Calculated properties

free-standing (001) slab of polar orthorhombic (Pca21) HfO2 with 6 cation layers, polar axis along c, under +3% biaxial strain, 1 OH⁻ adsorbed on the positive surface and 1 H⁺ on the negative surface per 28 Å² cell
functional: HSE06 on r2SCAN+rVV10 geometries
remark: not checked against measurements; rough, as the bare film leaves this phase
reaction energy relative to the bare film per pair of charges added to the surfaces, with uptake of H2O (negative if favorable): -0.229 eV

free-standing (011) slab of polar orthorhombic (Pca21) Hf0.5Zr0.5O2 with 8 cation layers, polarized along c, alternating planes of hafnium and zirconium, ion pairs added at 1 per 37 Å², Cl⁻ on the positive face and H⁺ on the negative face
functional: PBEsol on r2SCAN+rVV10 geometries
remark: not checked against measurements; rough, as the bare film leaves this phase
reaction energy relative to the bare film per pair of charges added to the surfaces, with uptake of HCl (negative if favorable): -1.229 eV

free-standing ZrO2 slab (parent phase: non-polar orthorhombic Pbcn, orientation: (101), cation layers: 8), indexed with a = 5.0 Å, b = 5.6 Å, c = 5.2 Å, coverage of 2 H2O per 41 Å² on each surface
functional: one-shot HSE06 on r2SCAN+rVV10 orbitals and geometries
remark: the same calculation in r2SCAN+rVV10 missed its lab check; the Pbcn crystal isn't quite a minimum; it may have no barrier to the lower form; rough, as the bare film leaves this phase; only metastable
integral adsorption energy per H2O, starting from the uncovered film (negative for exothermic uptake): -1.062 eV